DFT results

formula, space group, system, method, remark, result
bare Ta(110), -, "surface Ta atom (bonded to H and 10 Ta, and to C of the adsorbate; 0.1 Å above the adsorbate-free surface's top heavy atom; one of 2 alike) beside reacted C2H4 (split into C2H2 (on Ta) and 2 × H (on Ta)), coverage 0.81 per nm²", r2SCAN ΔSCF on r2SCAN+rVV10 geometries, other products may be lower, BE(Ta 4f7/2) relative to the Fermi edge with single-line experimental calibration 22.19 eV; tantalum 4f7/2 core-electron binding energy shift (ΔCEBE) from the same level in the substrate 0.62 eV; Ta 4f7/2 initial-state shift vs. the substrate line 0.69 eV; final-state contribution to the Ta 4f7/2 core-level shift relative to the substrate peak -0.07 eV
a bilayer of WSSe (S-W-Se from the bottom) on WSSe (Se-W-S from the bottom) with its upper layer shifted 5/12 of the cell's long diagonal from AbA AbA stacking, -, "under a vertical pressure of 1 GPa, sites lettered from the bottom, anions in capitals, AbA BcB is at 1/3", r2SCAN+rVV10, not checked against measurements, "GSFE (enthalpy) w.r.t. AbA BcB stacking 11.98 meV per unit cell; interlayer gap Δz between the interfacial atomic planes 3.031 Å; Δφ (electrostatic potential in vacuum, above minus below) -52.8 mV"
amorphous In-Ga-Zn oxide (In:Ga:Zn = 2:3:1), -, "In atom (bonded to 4 O; 3.57 Å from the defect) at interstitial H (charge +1; as a hydroxyl; nearest metals Ga at 2.4 Å, Ga at 2.5 Å, Ga at 3.2 Å, Ga at 3.2 Å and In at 3.5 Å)", r²SCAN, "not checked against measurements; a learned potential made the glass; includes a lasting rearrangement of the glass; without the cell's charged background, about 0.2 eV higher per unit of positive charge; with the core hole its sign may differ", "initial-state indium 1s core-electron binding energy minus its mean value in the film without defects 0.34 eV; ΔEB(In 1s, initial state) with respect to the same site in the defect-free cell 0.16 eV"
bare Ge(100) p(2×2) surface with tilted dimers, -, "Mg atom (bonded to 7 C, and to Ge of the surface) of intact adsorbed MgCp2, adsorbate coverage of 0.78 per nm²", r2SCAN+rVV10, "partly dissociated, with a bond stretched by over 18%", shortest Mg–C bond 2.30 Å; distance from Mg to its farthest bonded C neighbor 2.52 Å; Mg–Ge bond length to the surface 2.57 Å; height h above the top non-H atom of the adsorbate-free slab 2.2 Å
"hydroxylated α-cristobalite SiO2(101) (single silanols, 4.9 OH/nm²)", -, "band of the O-H stretch of hydrogen-bonded OH bonded to Si (one mode per cell) at the reacting site after the step Ta-O-H* + HfCl4 → Ta-O-HfCl3* + HCl (earlier: TaCl5 binds at O-H and loses Cl as HCl, then H2O replaces the grafted group's Cl with OH, releasing HCl (four times)), slab model with a cell area of 1.6 nm²", GGA-PBEsol, the product may have lower forms, average length of the stretching bonds 0.995 Å
amorphous In-Ga-Zn oxide (In:Ga:Zn = 3:2:1), -, "O atom (bonded to 1 In and 2 Ga; 3.09 Å from the defect) at an O vacancy holding one H (charge +1; as H on metal; the missing O was bonded to 2 In, 1 Ga and 1 Zn; nearest metals Ga at 1.9 Å, Zn at 2.1 Å, In at 2.3 Å, In at 2.7 Å and In at 3.2 Å)", HSE06 on r2SCAN geometries, such values missed their lab check; a learned potential made the glass, ¹⁷O quadrupole coupling constant (C_Q) 6.19 MHz
"MoSi2(110) surface step SiHBr2(a) → SiBr2(a) + H(a) (tetragonal phase, Mo/Si-terminated)", -, -, harmonic transition-state theory on r2SCAN+rVV10//rev-vdW-DF2, the same calculation in rev-vdW-DF2 missed its lab check on barriers, log₁₀ of the forward rate constant kf (s⁻¹) at 200 °C 5.9; log₁₀ of the forward rate constant kf (s⁻¹) at 300 °C 7.2; log₁₀ of the forward rate constant kf (s⁻¹) at 400 °C 8.2; log10 of the reverse reaction rate per site in s⁻¹ at unit coverages and 300 °C 6.7
Ni2Al3, P-3m1, point defect Zn_Ni, r²SCAN, not checked against measurements, dissolution energy of Zn with elemental bulk Zn and Ni as reference states 1.35 eV
one H atom on free-standing monolayer h-BN with a Stone-Wales defect, -, "the relaxed defect's two sides differ, and one is called the upper", HSE06-D3(BJ) on r2SCAN+rVV10 geometries, "r2SCAN+rVV10 missed the one such barrier measured; the atom heals the defect; the atom probably desorbs more easily than it passes; partly strain, at r2SCAN+rVV10's lattice constant", "above-to-below crossing barrier from the landing site 1.50 eV; barrier for passage through the layer for an atom arriving from below, measured from where it lands 1.71 eV"
isolated Pt adatom at a close-packed step edge of Ir(100), -, -, transition-state theory on RPBE with r2SCAN+rVV10's prefactor, the same calculation in r2SCAN+rVV10 missed its lab check on barriers, single-path rate of adatom descent at the step via the hopping mechanism at 25 °C 8.9e-06 s⁻¹; single-path rate of adatom descent at the step via the hopping mechanism at 100 °C 0.028 s⁻¹; single-path rate of adatom descent at the step via the hopping mechanism at 250 °C 270 s⁻¹; single-path rate of adatom descent at the step via the hopping mechanism at 400 °C 44000 s⁻¹
trisilylamine adsorbed on a free monolayer of WS2, -, "not dissociated, surface concentration 0.72E14 cm-2", r2SCAN+rVV10, -, "q_ads (Bader, net) 0.01 e; adsorbate-induced shift of the vacuum level -0.02 eV"
polar o-HfO2 with 6.25% of the cations replaced by La and 1.56% of the O sites left vacant as compensation, -, "biaxially strained (+3%) (111) film, one Hf30La2O63 special quasi-random supercell, monodomain state, direction 1 the long axis and direction 3 the polar axis, with P measured from fluorite", r2SCAN+rVV10, not checked against measurements, "d33,f (clamped film, out-of-plane) -0.72 pm/V"
wurtzite AlN, P63mc, "Si on Al's site next to interstitial N, charge -1, spin 1/2, about C1 symmetry, nucleus: Al with 5 N at 1.92 to 2.08 Å, 2.94 Å from the atom with the most spin", HSE, this charge is never the stable one; the isotropic part lacks core polarization, ²⁷Al principal hyperfine constant Aii (smallest in magnitude) 26.2 MHz; intermediate-magnitude principal component of A(²⁷Al) 26.3 MHz; largest-magnitude principal value of the ²⁷Al hyperfine tensor 30.4 MHz
"F-covered W(110) (14.2 F nm⁻², added to the bare surface)", -, "one impact of a neutral 25 eV Ar atom, along the normal, aimed 0.1 Å from the highest W atom, closest distance of the line 1.27 Å to F 1.6 Å above the top and 1.48 Å to F 1.6 Å above the top, with the slab at 0 K, depths taken from the host's highest atom, positive beneath, negative above", r2SCAN molecular dynamics, "one trajectory, not a mean", nearest-neighbor distance dNN of the projectile at 1.2 fs 3.23 Å; nearest-neighbor distance dNN of the projectile at 7.1 fs 2.65 Å; nearest-neighbor distance dNN of the projectile at 13 fs 2.12 Å; nearest-neighbor distance dNN of the projectile at 20.4 fs 1.75 Å; nearest-neighbor distance dNN of the projectile at 31.1 fs 1.91 Å; nearest-neighbor distance dNN of the projectile at 35.6 fs 1.83 Å
a Ga vacancy near the interface of HfO2 on GaAs(110), -, "5.0 Å into the GaAs from interface 2, the lower (110) face of GaAs against HfO2, at a site bonded to 4 As", HSE, one site in one model; the defect moves or rebonds away from this site; a broken-symmetry spin state; this method missed its lab check, defect effective U parameter centered on charge state 0 -0.55 eV; defect effective U parameter centered on charge state -1 0.09 eV
the reaction RhH(CO)4* → RhH(CO)3* + CO* on Rh(111) precovered with 7.9 CO per nm², -, 1.01 nm² cell, optB88-vdW//rev-vdW-DF2, the same calculation in rev-vdW-DF2 missed its lab check on clean surfaces' barriers; the saddle has no imaginary mode on a rigid slab; the top lies below the separated reactants or products, "transition-state level on the energy profile, with the gas-phase reactant as zero -2.67 eV; transition-state energy relative to that on the clean surface, both referenced to the gas phase 0.69 eV"